According to r²SCAN, DyFeGe2 (space group P21/m) has a C$_{11}$ of 164 GPa, a C$_{12}$ of 64.6 GPa, a C$_{13}$ of 61.4 GPa, a C$_{22}$ of 152 GPa, a C$_{23}$ of 68.7 GPa and a C$_{33}$ of 159 GPa.
According to r²SCAN, tetragonal In$_{2}$Pd$_{2}$Ba (space group I4/mmm) has a width of the hyperbolic region of 0.00 eV and an average interband contribution to Im(ε) in the 800–2500 nm range of 40.
At the r²SCAN level, tetragonal AuPdRhV (space group P4mm) shows a N(E$_{F}$) of 0.67 per eV per atom.
At the r²SCAN level, Ca2Ni3IrGe4 (space group P-4m2) shows a V$_{zz}$ at the Ca nucleus of 0.55 ×10²¹ V/m², an asymmetry parameter of the electric field gradient at Ca of 0.49, an abs(C$_{Q}$) for Ca of 0.539 MHz and a highest NQR transition frequency for Ca of 0.113 MHz.
At the r²SCAN+rVV10 shifted to the HSE06 gap level, monoclinic K2PmS4Sm (space group P2/m) (remark: 4f levels left out) shows a direct absorption onset at α = 1 μm⁻¹ of 3.65 eV, a computed onset–gap separation (E$_{onset}$ − E$_{gap}$) of 0.52 eV, a direct absorption onset at α = 10 μm⁻¹ of 3.75 eV, a direct optical absorption coefficient α at λ = 589 nm of 0.00 per μm and a theoretical maximum power conversion efficiency of a 0.5 μm thick solar cell from direct absorption of 0.6 %.
At the r²SCAN level, Mn2Rh3Pt4 (space group C2/m) (remark: metallic, and in good metals electrons carry most of the heat) shows a B/G of 2.21, a longitudinal elastic wave velocity (v$_{l}$) of 4.85 km s⁻¹, a transverse speed of sound of 2.58 km s⁻¹, a mean sound speed of 2.88 km s⁻¹, a θ$_{D}$ of 351 K and a κ$_{min}$ of 0.94 W m-1 K-1.
At the r²SCAN level, CaTiIr (space group P4/nmm) shows a magnetisation μ$_{0M}$ of 0.042 T and a spin polarization of the density of states at the Fermi level of 2 %.
According to r²SCAN, orthorhombic ZnPtRuSc (space group Pmmm) has a computed VBM–CBM gap of 0.00 eV.
At the r²SCAN+rVV10 level, orthorhombic NpSr$_{2}$KCl$_{8}$ (space group Pmmm) shows a volume of 28.1 Å3/atom.
According to r²SCAN, tetragonal InPd$_{5}$Ca$_{2}$Ge$_{2}$ (space group P4/mbm) has a formation enthalpy of -0.68 eV per atom.
At the r²SCAN+U level, FeOF (space group P21/c) shows a m$_{h}$* (8° from c*) of 1.2 m₀, a m$_{h}$* (∥ b) of 3.3 m₀ and a hole effective mass at 8° from the a axis of 12 m₀.
At the r²SCAN level, tetragonal Ni$_{2}$ZrP$_{2}$ (space group I4/mmm) shows a shear modulus μ of 64.9 GPa, a Young's modulus of 175 GPa, a Poisson's ratio of 0.35, a mass per unit volume of 6.97 g/cm3, a B of 189 GPa and a universal anisotropy factor A$_{U}$ of 0.54.
According to r²SCAN, orthorhombic LaSr$_{5}$ (space group Amm2) has a Sr–Sr nearest-neighbor distance of 4.06 Å and a Sr–La nearest-neighbor distance of 4.15 Å.
At the r²SCAN level, monoclinic W$_{2}$Ta$_{6}$Ti (space group C2/m) shows a N(E$_{F}$) of 0.98 per eV per atom.
According to r²SCAN, Sc10Si3As3 (space group P-62m) has a volume of 19.5 Å3/atom.
According to r²SCAN+rVV10, orthorhombic ZrMgBa$_{2}$S$_{5}$ (space group Cmc2$_{1}$) has a volume of 25.3 Å3/atom.